DFT results

crystal, space group, system, theory, remark, result
interstitial hydrogen in amorphous tin zinc oxide (Sn:Zn = 2:1), -, "q = +1, O–H group with O–Zn = 2.04 Å, O–Sn = 2.19, 2.23 Å, H···O = 1.46 Å to the next O", r²SCAN, a learned potential made the glass; this method's wavenumbers just missed their lab check, O-H stretching frequency in the harmonic approximation 2491 cm-1; O–H distance 1.029 Å; QTAIM charge of H 0.63 e
reaction Rh(EtCp)(chd)* → Rh(cyclo[CH2CHCHCHCHCH])(EtCp)* + H* on Rh(100), -, "chd: 1,3-cyclohexadiene", harmonic transition-state theory on r²SCAN+rVV10//rev-vdW-DF2, "the same calculation in rev-vdW-DF2 missed its lab check on barriers; a lower path, on which other bonds change too, may exist", log10 of the forward rate constant in s⁻¹ at 200 °C 2.2; log10 of the forward rate constant in s⁻¹ at 300 °C 4.0; log10 of the forward rate constant in s⁻¹ at 400 °C 5.3; log₁₀ of the surface reaction probability per collision from the gas phase at 300 °C 0.0
HfO2/SiO2 on Si0.75Ge0.25(001) strained to Si, -, Hf atom (bonded to 6 O at 1.98 to 2.35 Å; 3.7 Å into the amorphous HfO2 from the SiO2/HfO2 interface nearest the channel's lower face) in a stack, HSE06, one small model of the interface; the alloy is an ordered stand-in, Hf IAO charge (ground state) 1.57 e
hydroxylated (-111) surface of monoclinic HfO2 with 2.3 terminal and 2.3 bridging OH groups per nm², -, "C atom (bonded to 3 H and Al) of intact adsorbed AlMeCl2, adsorbed at a surface density of 0.76 × 10¹⁴ per cm²", PBEsol ΔSCF on r²SCAN+rVV10 geometries, not checked against measurements; a bond of the surface opens, core-level C 1s binding-energy shift (relative to C bonded to 3 H and Al in gaseous AlMeCl2) -2.56 eV
adsorbed CHF3 on fluorinated bixbyite-phase Y2O3(111) with a bridging F density of 3.1 nm⁻², -, "intact molecule, surface coverage 0.52 nm^-2", ωB97M-V//r²SCAN+rVV10, not checked against measurements, adsorption energy (negative if bound) -0.65 eV
2H-WSe2, P63/mmc, "O on Se's site next to Ta on W's site, 2H polytype, at the measured lattice, charge -1, Cs symmetry, local vibrational mode: the 3rd highest of 4", RPBE, -, harmonic vibrational frequency 465 cm-1
4H-SiC, P6_3mc, "B(C)–Be(Si), 4H polytype, charge 0, spin 1/2, on the hexagonal site of Si and the quasi-cubic site of C, about Cs symmetry, nucleus: Be with 3 C at 1.77 to 1.82 Å, part of the defect, 2.44 Å from the atom with the most spin", HSE06, this charge is never the stable one; probably depends on the cell's size, smallest in absolute value of the three ⁹Be principal hyperfine couplings 0.59 MHz; ⁹Be hyperfine eigenvalue with the intermediate magnitude 2.39 MHz; largest-magnitude principal ⁹Be hyperfine value 2.81 MHz
amorphous Ga-Zn-O with Ga:Zn = 1:2, -, "O atom (bonded to 2 Ga and 1 Zn; 2.92 Å from the defect) at an O vacancy (charge +2; the missing O was bonded to 3 Zn; nearest metals Zn at 2.1 Å, Zn at 2.7 Å, Zn at 2.7 Å, Ga at 3.2 Å and Zn at 3.3 Å)", HSE06 on r²SCAN geometries, such values missed their lab check; a learned potential made the glass; includes a lasting rearrangement of the glass, ¹⁷O quadrupolar coupling constant C_Q 4.90 MHz
amorphous In-Ga-Zn-O (In:Ga:Zn = 2:1:3), -, "O atom (bonded to 1 In and 3 Zn; 2.80 Å from the defect) at interstitial H (charge -1; as H on metal; nearest metals Zn at 1.6 Å, In at 1.9 Å, Zn at 2.4 Å, Zn at 2.5 Å and Ga at 2.9 Å)", r²SCAN, such values missed their lab check; a learned potential made the glass; usually not the lowest form at this charge, ¹⁷O quadrupolar coupling constant C_Q 2.43 MHz; asymmetry parameter of the nuclear quadrupole interaction 0.60
ZnMgO2, Pmc2_1, "Cd(Zn), ordered structure, atoms exchanged with the bulk elements", rev-vdW-DF2 with HSE06 band edges, not checked against measurements, midgap formation energy 1.23 eV; most stable charge state with the Fermi level at midgap 0.00 e
a-Al2O3/a-Si3N4 interface with a nearby nitrogen vacancy, -, "at a depth of 1.8 Å in amorphous Si3N4 from interface 2, 3-fold coordinated by Si", HISS, one site in one model; a metastable level in HSE06; the same calculation in HSE06 missed its lab check, (+3/+2) charge transition level above the VBM of amorphous Si3N4 1.84 eV; (+2/+1) charge transition level above the VBM of amorphous Si3N4 1.00 eV
reaction Pt(CH3)3(Cp)* → Pt(CH2)(CH3)2(Cp)* + H* on Si-terminated PtSi(011) (axes b < a < c) precovered with 2.5 H per nm², -, A = 1.58 nm², harmonic transition-state theory on RPBE//rev-vdW-DF2, "may be too fast, as any rise to the separated fragments isn't counted; the reactant is unbound in this method, so this means little", log10 of the forward rate constant in s⁻¹ at 200 °C -0.6; log10 of the forward rate constant in s⁻¹ at 300 °C 1.6; log10 of the forward rate constant in s⁻¹ at 400 °C 3.1
bare monoclinic ZrO2(-111), -, "C atom (bonded to 3 H and N; C-N 1.45 Å) of intact adsorbed Ti(NMe2)4, coverage 0.75 per nm²", r²SCAN ΔSCF on r²SCAN+rVV10 geometries, "its lab check passed, but had no case like this", "C 1s binding energy (referenced to the vacuum level of the adsorbate-free surface, calibrated to one measured line) 290.65 eV"
interstitial Ti in amorphous Si4O5N2, -, "net charge 0, mean of the cells", r²SCAN, not checked against measurements; a learned potential made the glass; an electronic state is unsure, "migration energy barrier to a distance of 10 Å, referenced to the lowest site 2.98 eV"
one H sitting in an O vacancy of amorphous In-Y oxide having In:Y = 5:1, -, "sample size 5 (sites that can act as electron traps), Fermi level at EC", HSE06 (relaxed in HSE06), a learned potential made the glass; not checked against measurements, fraction of sites where charge state +1 has the lowest formation energy 100 %
Al(CH3)3 adsorbed on Al/Rh-terminated RhAl(110) precovered with 3.0 PF3 per nm², -, 1.01 nm² cell, rev-vdW-DF2, "a rough estimate, and no saddle", "energy barrier for the molecule to penetrate the adlayer, relative to the gas phase 0.11 eV"